First-principles data

| Crystal | Case | Theory | Substitution energy [eV] |
|---|---|---|---|
| wolframite indium orthoniobate | Tl atom occupying an In lattice site (TlIn), site fraction 1/4 | MACE-MPA-0 (machine-learned potential) | 2.45 |